Simulation summary

At the DFT-PBEsol level, the (11-20) surface of TaNiCu (P-6m2) (6.2 Å film) shows a work function φ of 4.9 eV.

At the DFT-PBEsol level, the (010) surface of Pt4Pd3 (Immm) (5.9 Å film) shows a work function φ of 5.6 eV.

According to DFT (LDA), the (110) facet of FeNi5 (No. 123) (6.9 Å film) has a work function φ of 4.8 eV.

According to DFT-PBEsol, the (10-10) facet of Y3CBi (No. 194) (11.7 Å film) has a work function φ of 3.5 eV.